Computed values

- chalcopyrite zinc germanium diarsenide, Nb on the Ge site (Nb<sub>Ge</sub>), 1 out of 10: r²SCAN theoretical maximum gap around the Fermi energy 0.597 eV, theoretical gap between the highest occupied and lowest unoccupied levels 0.597 eV; vs observed: undoped ZnGeAs2 (chalcopyrite, I-42d): band gap = 1.15 eV (300 K)
- Mg<sub>2</sub>Ge<sub>2</sub>PAs<sub>3</sub> (C2), Si on the Ge site (Si<sub>Ge</sub>), 1 out of 8: r2SCAN+D3(BJ)-ATM+SOC (remark: doubtful: it includes the strain energy of another functional's geometry) substitution energy -0.32 eV
- intermetallic PtNi<sub>2</sub>, (010) slab, thickness ≈ 11 Å, Pd substituted for the outermost Ni: HSE06 theoretical band-gap energy 0.00 eV
- Pb<sub>3</sub>Sn<sub>2</sub>Se<sub>4</sub>Te(11-20) (R3m), thickness t = 6.5 Å: PBEsol E<sub>vac</sub> − E<sub>VBM</sub> 4.40 eV
- intermetallic Sc<sub>2</sub>NiAg(110) (P4/mmm), thickness t = 9.0 Å: BEEF-vdW vacuum work function 3.53 eV
- intermetallic Sc<sub>5</sub>RhAg<sub>4</sub> (P4/mmm): r²SCAN theoretical band-gap energy 0.00 eV
- intermetallic YNb<sub>2</sub>Al<sub>4</sub> (I4/mmm), Ta on the Nb site (Ta<sub>Nb</sub>), 1 out of 8: OFR2 (remark: doubtful: it includes the strain energy of another functional's geometry) substitution energy 0.16 eV
- orthorhombic bismuth metasilicate (Cmc2<sub>1</sub>): SOGGA (remark: doubtful: it includes the strain energy of another functional's geometry) heat of formation -1.90 eV/atom
- magnesium cadmium telluride (Mg<sub>3</sub>CdTe<sub>4</sub>) (P-4m2), Bi on the Te site (Bi<sub>Te</sub>) (next to 2 Cd and 2 Mg), 1 out of 16: HSE06 theoretical gap between the highest occupied and lowest unoccupied levels 0.000 eV
- lanthanum lead selenide (La<sub>5</sub>Pb<sub>3</sub>Se) (P6<sub>3</sub>/mcm), neutral C in an interstitial position (C<sub>i</sub>), 36-atom cell, μ<sub>i</sub> = μ<sub>i</sub>(pure element): HSE06 (remark: doubtful: it includes the strain energy of another functional's geometry) E<sub>form</sub> 1.60 eV
- intermetallic TaVMo<sub>6</sub> (P4/mmm), Sc on the Ta site (Sc<sub>Ta</sub>), 1 out of 4: PBEsol electronic density of states near the Fermi level (within about 0.4 eV) 0.591 states/eV per atom
- HgSb2 (P-3m1), neutral N interstitial, 27-atom cell, Sb-rich: BEEF-vdW (remark: doubtful: it includes the strain energy of another functional's geometry) E<sub>form</sub> 1.98 eV
- intermetallic Ti<sub>5</sub>Ga<sub>11</sub> (P4mm), Mo on the Ti site (Mo<sub>Ti</sub>) (site 1 of 5), 20% Mo substitution: PBEsol electronic density of states near the Fermi level (within about 0.4 eV) 0.493 states/eV per atom, DOS spin polarization near E<sub>F</sub> 6.05 %, total spin magnetic moment of the cell 0.591 Bohr magnetons, largest on-site spin moment 0.538 Bohr magnetons
- Y2ScN3 (P-3m1), (11-20) surface, 10.0 Å film: HSE06 theoretical lowest direct bandgap 1.722 eV
- cadmium mercury zinc sulfide (CdHg<sub>4</sub>Zn<sub>3</sub>S<sub>8</sub>) (P3m1), Mg on the Zn site (Mg<sub>Zn</sub>) (site 3 of 3), 1 out of 9: r²SCAN cell parameter a 4.033 Å, lattice parameter c 26.78 Å, average nearest-neighbor distance at the 4-coordinate dopant site 2.491 Å, relative change in volume per atom 0.640 %
- tin silicide (Sn<sub>3</sub>Si<sub>2</sub>) (Cm): PBEsol electronic density of states near the Fermi level (within about 0.4 eV) 0.172 states/eV per atom
- intermetallic MoRu<sub>3</sub>Ni<sub>4</sub> (Cm), neutral Ru vacancy (V<sub>Ru</sub>) (next to 3 Mo, 3 Ni and 6 Ru), 24-atom host supercell: HSE06 electronic density of states near the Fermi level (within about 0.4 eV) 0.756 states/eV per atom
- barium indium telluride (BaIn<sub>2</sub>Te<sub>4</sub>) (P4/nbm), (101)-oriented surface, thickness t = 13.6 Å: MS-PBEl E<sub>vac</sub> − E<sub>CBM</sub> 3.98 eV
- L12 Fe<sub>3</sub>Ga, Hg on the Ga site (Hg<sub>Ga</sub>), 25% Hg substitution: LDA electronic density of states near the Fermi level (within about 0.4 eV) 0.920 states/eV per atom, DOS spin polarization near E<sub>F</sub> -7.77 %, total spin magnetic moment of the cell 25.93 Bohr magnetons, largest on-site spin moment 2.151 Bohr magnetons
- intermetallic TiCu<sub>4</sub>ZnAl<sub>2</sub> (P4/mmm), neutral Cu vacancy (V<sub>Cu</sub>), 32-atom host supercell: r²SCAN average nearest-neighbor outward relaxation at the defect site -0.025 Å, largest atomic shift in the host crystal 0.188 Å
- ZnHg<sub>3</sub>Ge<sub>2</sub>Te<sub>8</sub> (C2): r²SCAN heat of formation -0.18 eV/atom
- Ag<sub>2</sub>HgGeSeTe<sub>3</sub>(010) (Cm), thickness t = 8.9 Å: HSE06 E<sub>vac</sub> − E<sub>VBM</sub> 5.78 eV
- Sc2PdZn6 (C2/m), (100) surface, 9.0 Å film: r²SCAN E<sub>surf</sub> 1.16 J m⁻²
- lanthanum tin selenide (LaSnSe) (P4/nmm), (100)-oriented surface, thickness t = 12.5 Å: LDA (remark: doubtful: it includes the strain energy of another functional's geometry) E<sub>surf</sub> 0.99 J m⁻²